Computed values

* amorphous InGaZnO4 with 6.9 OH/nm², band of the wag of SiH2 bonded to N and O (one mode per cell) at the reacting site before the step O-H* + O-SiH2(NHtBu)* → (O)2SiH2* + tBuNH2 (earlier: SiH2(NHtBu)2 binds at O-H and loses NHtBu as tBuNH2), cell covering 1.2 square nanometres: DFT-PBEsol (remark: such values missed their lab check in r2SCAN+rVV10; one small patch, and a learned potential made the glass) harmonic wavenumber 871 cm⁻¹
* wurtzite gallium(III) nitride, Li_i-B_Ga associate, charge +1, Cs symmetry, local vibrational mode: the highest of 9: PBEsol at r2SCAN's lattice harmonic wavenumber 854 cm⁻¹
* bare Ru(0001), band of the rock of CH3 bonded to Ru and Si (the 2nd highest in wavenumber of 3 such; one mode per cell) at the reacting site before the step SiMe3* → SiMe2* + Me* (earlier: SiMe3(NMe2) dissociates at its bond to NMe2), 1.0 nm² cell: DFT-PBEsol (remark: such values missed their lab check in r2SCAN+rVV10) harmonic wavenumber 731 cm⁻¹
* otherwise clean Si(001)-2×1, band of the wag of SiH2 bonded to two Ge (one mode per cell) at the reacting site before the step SiH2* → SiH* + H* (bridging neighbouring atoms of two dimers in one row (Ge and Ge)), 2.4 nm² cell: rev-vdW-DF2 harmonic wavenumber 607 cm⁻¹
* ferroelectric orthorhombic hafnium dioxide, C_O-C_O associate, charge +1, at a 4-fold site of O, C1 symmetry, local vibrational mode: the only one, mainly a stretch of C-C: RPBE at r2SCAN's lattice (remark: its lab check passed, but had no case like this) harmonic wavenumber 1547 cm⁻¹
* α-cristobalite SiO2(101) with 4.9 single silanols per nm², band of the Si-O stretch of OH bonded to Ga and Si (one mode per cell) at the reacting site before the step Ga-O-H* + HfCl4 → Ga-O-HfCl3* + HCl (earlier: GaMe3 binds at O-H and loses Me as CH4, then H2O replaces the grafted group's Me with OH, releasing CH4 (twice)), 1.6 nm² cell: r2SCAN+rVV10 (remark: such values missed their lab check in r2SCAN+rVV10) harmonic wavenumber 817 cm⁻¹
* (0001) surface of β-Si3N4 bearing 6.0 NH2 and 6.0 NH per square nanometer, band of the rock of NH2 bonded to Si (2 modes per cell) at the reacting site before the step N-HfCl(NH2)2* + NH3 → N-Hf(NH2)3* + HCl (earlier: HfCl4 binds at N-H and loses Cl as HCl, then NH3 replaces the grafted group's Cl with NH2, releasing HCl (twice)), cell covering 1.5 square nanometres: DFT-PBEsol (remark: such values missed their lab check in r2SCAN+rVV10) intensity-weighted mean harmonic frequency 898 cm⁻¹
* hydroxylated α-Al2O3(0001), with 15.3 bridging OH per nm², band of the symmetric Si-C stretch of CH3 bonded to Si (one mode per cell) at the reacting site after the step O-H* + SiMe3Cl → O-SiMe3* + HCl, 1.4 nm² cell: r2SCAN+rVV10 (remark: such values missed their lab check in r2SCAN+rVV10; the product may have lower forms; less sure, as it couples to atoms that were held) harmonic wavenumber 643 cm⁻¹
* CuAu-I ordered As2GaIn, V_As-Be_Ga associate, In and Ga in alternate (001) planes (the real alloy is mostly random), charge 0, Cs symmetry, local vibrational mode: the 3rd highest of 3: DFT (r2SCAN) harmonic wavenumber 296 cm⁻¹, harmonic vibrational frequency (64-site supercell, single k-point) 306 cm⁻¹
* H-terminated Ge(100)-(2×1) (one H per dimer atom), band of the Hf-N stretch of N bonded to two C and Hf (mixed with the N-C stretch of CH2 bonded to C and N; the lower in wavenumber of 2 such; one mode per cell) at the reacting site after the step Ge-H* + Hf(NEtMe)4 → Ge-Hf(NEtMe)3* + HNEtMe, cell covering 1.3 square nanometres: r2SCAN+rVV10 (remark: the product may have lower forms) harmonic wavenumber 512 cm⁻¹, harmonic wavenumber ν̃ of the deuterated analogue (D instead of H) 461 cm⁻¹
* bare (111)-oriented Rh, band of the up-and-down vibration of H bonded to three Rh (mixed with the in-plane vibration of H bonded to three Rh; one mode per cell) at the reacting site after the step SiH2Cl* → SiH2* + Cl* (earlier: SiH2Cl2 dissociates at its bond to Cl), cell covering 1.0 square nanometres: DFT-PBEsol (remark: such values missed their lab check in r2SCAN+rVV10; the product may have lower forms) harmonic wavenumber 1357 cm⁻¹
* bare (110)-oriented Mo, band of the W-F stretch of F bonded to Mo and W (2 modes per cell) at the reacting site before the step WF5* → WF4* + F* (earlier: WF6 dissociates at its bond to F), cell covering 1.1 square nanometres: DFT-PBEsol (remark: such values missed their lab check in r2SCAN+rVV10) intensity-weighted mean harmonic frequency 499 cm⁻¹
* hexagonal La2O3(0001) hydroxylated to 10.0 OH groups per nm², band of the Mo-O stretch of O bonded to Mo (one mode per cell) at the reacting site after the step O-H* + MoO2Cl2 → O-MoO2Cl* + HCl, cell covering 1.2 square nanometres: r2SCAN+rVV10 (remark: such values missed their lab check in r2SCAN+rVV10; one of several forms of this termination; the product may have lower forms) harmonic wavenumber 982 cm⁻¹, harmonic wavenumber ν̃ of the deuterated analogue (D instead of H) 981 cm⁻¹
* argutite (germanium oxide), H_i-V_Ge associate, charge -3, Cs symmetry, local vibrational mode: the 2nd highest of 2, a bend or wag of H across its bond to O: HSE06 at r2SCAN's lattice harmonic wavenumber 1231 cm⁻¹
* tungstenite (tungsten disulphide) (P6_3/mmc), H_i-N_S associate, 2H polytype, at the measured lattice, charge 0, C3v symmetry, local vibrational mode: the 2nd highest of 4, a bend or wag of H across its bond to N, 2-fold degenerate: hybrid DFT (HSE06) harmonic wavenumber 934 cm⁻¹
* monoclinic zirconium oxide, Ga_Zr-C_O associate, charge +3, at a 3-fold site of O, C1 symmetry, local vibrational mode: the 3rd highest of 3, mainly a stretch of Ga-C: RPBE at r2SCAN's lattice (remark: its lab check passed, but had no case like this; may lie within the host's longitudinal optical band) harmonic wavenumber 805 cm⁻¹
* cubic yttrium(III) oxide (Ia-3), N_O-Ca_Y associate, charge +3, C1 symmetry, local vibrational mode: the 3rd highest of 3, mostly of atoms other than the defect's N: RPBE at r2SCAN's lattice (remark: its lab check passed, but had no case like this) harmonic wavenumber 668 cm⁻¹
* otherwise H-covered Si0.5Ge0.5(001)-2×1, band of the umbrella of GeH3 bonded to Si (2 modes per cell) at the reacting site after the step Ge2H6(g) → GeH3* + GeH3* (at the two atoms of one dimer (bare Si and bare Si)), 2.5 nm² cell: rev-vdW-DF2 (remark: the product may have lower forms) intensity-weighted mean harmonic frequency 745 cm⁻¹
* (001)-oriented monoclinic WO3 with a bare surface, band of the symmetric Hf-Cl stretch of Cl bonded to Hf (one mode per cell) at the reacting site after the step HfCl4 → HfCl3* + Cl*, cell covering 1.1 square nanometres: rev-vdW-DF2 (remark: such values missed their lab check in r2SCAN+rVV10; the product may have lower forms; less sure, as it couples to atoms that were held) harmonic wavenumber 382 cm⁻¹
* otherwise clean Si0.25Ge0.75(001)-2×1, band of the Si-H stretch of SiH bonded to two Ge and Si (one mode per cell) at the reacting site before the step Cl* + H* → HCl(g) (at neighbouring atoms of two dimers in one row (Si-Cl and Si-H)), cell covering 2.5 square nanometres: r2SCAN+rVV10 harmonic wavenumber 2171 cm⁻¹, anharmonicity-corrected wavenumber (Morse model) 2091 cm⁻¹, harmonic wavenumber ν̃ of the deuterated analogue (D instead of H) 1562 cm⁻¹
* bare Ir(111), gain peak (mostly the symmetric C-H stretch of CH2 bonded to two C) in the infrared difference spectrum (after less before, reacting groups only, field normal to the surface, 20 cm-1 line width) of the step Ru(EtCp)2 → C14H17Ru* + H* (Ru(EtCp)2 dissociates at a C-H bond of an ethyl's CH3), 1.0 nm² cell: r2SCAN+rVV10 (remark: such values missed their lab check in r2SCAN+rVV10; the product may have lower forms) harmonic wavenumber 2966 cm⁻¹
* wurtzite zinc(II) oxide (P6_3mc), Si_Zn-Ag_Zn associate, charge +1, C1 symmetry, local vibrational mode: the 2nd highest of 5: DFT (r2SCAN) (remark: its lab check passed, but had no case like this) harmonic wavenumber 826 cm⁻¹, harmonic wavenumber for ²⁸Si → ³⁰Si isotopic substitution at the Si atom of the defect 814 cm⁻¹
* 3C-SiC (F-43m), Al on Si's site next to C on Si's site, 3C polytype, charge -1, Cs symmetry, local vibrational mode: the highest of 4, mostly of atoms other than the defect's C, in a phonon gap: PBEsol at r2SCAN's lattice (remark: its lab check passed, but had no case like this) harmonic wavenumber 701 cm⁻¹
* cubic gallium(III) phosphide, H_i-O_P associate, charge 0, C3v symmetry, local vibrational mode: the highest of 4, mainly a stretch of Ga-H: DFT (r2SCAN) (remark: the cell may be too small) harmonic wavenumber 2133 cm⁻¹, harmonic vibrational frequency (64-site supercell, single k-point) 2108 cm⁻¹, wavenumber ν̃ in the harmonic approximation for ²H on the defect's H site 1517 cm⁻¹